Compound  Case  Theory  Remark  Result
α-cristobalite SiO2(101) with 4.9 single silanols per nm²  reaction O-H* + O-Zr(NMe2)3* → (O)2Zr(NMe2)2* + HNMe2 (later ligand exchange; following O-H* + Zr(NMe2)4 → O-Zr(NMe2)3* + HNMe2; the grafted Zr is bonded to one O and one OH of the surface), 1.63 nm² cell  HSE06-D3(BJ)//r²SCAN+rVV10  r2SCAN+rVV10 missed its lab check on barriers; the starting surface has a lower form  reaction barrier 0.04 eV; reverse barrier from the adsorbed products 1.13 eV; effective activation barrier E_eff (maximum height of any state above any preceding state, desorption included) 0.83 eV
otherwise uncovered germanium (001) surface with 2×1 periodicity  reaction PH* → P* + H* (decomposition of an adsorbed fragment; the group's H moves to a surface Ge atom that is two bonds from its site) bridging the two atoms of one dimer (Ge and Ge), in-plane supercell area 2.56 nm²  rev-vdW-DF2//r²SCAN+rVV10  r2SCAN+rVV10 missed its lab check on barriers; other bonds change too; the surface rearranged as it relaxed  activation energy barrier (E_a) 1.06 eV; activation energy of the reverse reaction 0.44 eV